Calculated properties

formula, case, method, remark, work function of the uncoated surface [eV]
clean Re(0001), "ordered monolayer of the carboxylic acid C7H6O2 (R-COOH → RCOO* + ½ H2, R = phenyl), 3.81 molecules per nm², 2 per cell", optB88-vdW on rev-vdW-DF2 geometries, not checked against measurements; noisy by about 0.05 eV, 5.26